## AgC2S2O6F6 in P-1
HSE06+D3(BJ) results
formation energy: -1.30 eV/atom

## 4H-carborundum in P63mc
DFT-LDA results
lowest optical phonon frequency at Γ (imaginary shown as negative): 191.1 cm^-1

## HgGaAsTe in Cm
DFT (PBEsol) results
remark: doubtful: it relaxed to a cell whose proportions differ from the given one's by over 8%
cell volume per atom: 28.1 A^3/atom

## V-Ir compound VIr in P4/mmm, lattice fixed to that of VNi
DFT (r2SCAN) results
⟨dNN⟩: 2.498 Å
average distance from the Ir site to its 12 nearest neighbors: 2.540 Å

## ordered Ga0.75Al0.25P in Pmm2
PET-MAD-S 1.6 (machine-learned potential) results
cell volume per atom: 20.3 A^3/atom

## iron silicide (Fe5Si) in Cmmm
DFT (r2SCAN) results
remark: without LO-TO splitting
highest phonon wavenumber at q = 0 (without LO–TO splitting): 348 cm^-1

## ZrMoN in P4/nmm, at 16 GPa
MACE-MPA-0 (machine-learned potential) results
cell volume per atom: 13.0 A^3/atom

## SrGaB2O6 in R-3, +1% (0001) biaxial strain
PET-OMat-S (machine-learned potential) results
E(ε) − E(0): 1.604 meV per atom
mean in-plane stress (negative in compression): 2.147 GPa

## ordered Mg0.5Zn0.5KHF2 in I4/mmm
PET-MAD-S 1.6 (machine-learned potential) results
cell volume per atom: 13.0 A^3/atom

## aluminum silicide (Al2Si) in P4/nmm
DFT (PBEsol) results
N(E) within ~0.2 eV of EF: 0.404 states/eV per atom
elastic stiffness constant C11: 133.9 GPa
elastic stiffness constant C12: 60.16 GPa
elastic stiffness constant C13: 55.57 GPa
elastic stiffness constant C33: 150.4 GPa
elastic stiffness constant C44: -11.72 GPa

## GaAl2BP4 in R3m
DFT (PBEsol) results
lowest optical phonon frequency at Γ (imaginary shown as negative): 73.77 cm^-1

## zinc indium germanide (ZnInGe3) in Cm
optB88-vdW results
remark: doubtful
N(E) within ~0.2 eV of EF: 0.291 states/eV per atom

## Sn4S2SeTe in Cm
DFT (PBEsol) results
lattice parameter a: 14.03 Å
unit cell dimension b: 4.195 Å
c-axis length: 7.174 Å
mass density: 5.939 g/cm³
⟨dNN⟩: 2.863 Å
β angle of the conventional unit cell: 99.07 degrees

## B3 magnesium selenide, +2.4% biaxial (111) strain at constant perpendicular cell length
DFT (PBEsol) results
lowest optical phonon frequency at Γ (imaginary shown as negative): 250.3 cm^-1
relative permittivity εr (electronic contribution, averaged over directions): 4.749
directionally averaged long-wavelength refractive index: 2.179
birefringence (ne − no): -0.005
experiment: unstrained MgSe (halite type, Fm-3m): refractive index 2.48 (at 589 nm); unstrained MgSe (rock-salt, Fm-3m): electronic permittivity 5.95

## PbZn3Se2Te2 in Amm2
evGW0@r²SCAN results
calculated lowest direct bandgap: 2.091 eV

## ordered Cs2Si0.5Ge0.5S3 in Cm, at 4 GPa
DFT (r2SCAN) results
remark: without LO-TO splitting
highest phonon wavenumber at q = 0 (without LO–TO splitting): 605 cm^-1

## Zr-Ti-Cd-In compound ZrTi2CdIn2 in I4/mmm
DFT (PBEsol) results
N(E) within ~0.4 eV of EF: 0.891 states/eV per atom
G_Hill: 56.06 GPa
Young's modulus E in the Hill approximation: 143.1 GPa
elastic stiffness constant C11: 157.7 GPa
elastic stiffness constant C12: 83.28 GPa
elastic stiffness constant C13: 79.80 GPa

## yttrium gallium carbide (Y2GaC) in R-3m
DFT (PBEsol) results
remark: without LO-TO splitting
highest phonon wavenumber at q = 0 (without LO–TO splitting): 432 cm^-1

## calcium strontium antimonide (CaSrSb) in I4/mmm
DFT-LDA results
formation energy: -0.88 eV/atom

## strontium palladium hydride (SrPdH6) in R-3m
DFT (PBEsol) results
formation energy: -0.33 eV/atom

## SrMn2Sn2 in I4/mmm
PET-OMat-S (machine-learned potential) results
remark: without LO-TO splitting
highest phonon wavenumber at q = 0 (without LO–TO splitting): 198 cm^-1

## ordered Cd0.75Zn0.25Se0.25Te0.75 in R3m
DFT (r2SCAN) results
conduction-band effective mass: 0.10 m_0

## BaY2O4 in Fd-3m
r²SCAN+D3(BJ)-ATM results
lowest optical phonon frequency at Γ (imaginary shown as negative): 110.2 cm^-1
relative permittivity εr (electronic contribution, averaged over directions): 3.656
directionally averaged long-wavelength refractive index: 1.912
birefringence (ne − no): 0.000

## Ru7Rh in Fm-3m
GFN1-xTB (tight binding) results
cell volume per atom: 14.1 A^3/atom